{"compound": "LiGe2N3", "space_group": "Cmc21", "system": "reaction: release_N2", "method": "the RPA on a reaction (on r²SCAN's orbitals)", "energy required to liberate one N2 molecule at the RPA level [eV per molecule]": 1.20}